DFT results

According to r2SCAN, Pt₉Ge₅As [P2₁/m, no. 11] (mid pair) has a closest separation of the As atom pair of 4.172 Å.
At the r2SCAN level, Co₆Ta₃AsP₅ [C2/m, no. 12] (two dopants in close proximity) shows a closest separation of the As atom pair of 3.484 Å.
At the HSE06 level, Y4Zn2Ge2AsN7 [Pm] (far pair) shows a closest separation of the As atom pair of 5.667 Å.
At the r2SCAN level, Hf₂Cu₂Sc₂AsS₇ [P1, no. 1] (two dopants in close proximity) shows a closest separation of the As atom pair of 2.563 Å.
According to PBEsol, Gd₆AsO₈ [Cm, no. 8] (dopants on mutually distant sites) has a closest separation of the As atom pair of 3.895 Å.
According to r²SCAN+D3(BJ), Ta₉As₂Te₁₆ [P1, no. 1] (two dopants in close proximity) has a closest separation of the As atom pair of 2.653 Å.
According to r²SCAN+D3(BJ), Be₁₃AsTe₁₂ [P1, no. 1] (two dopants in close proximity) has a closest separation of the As atom pair of 3.789 Å.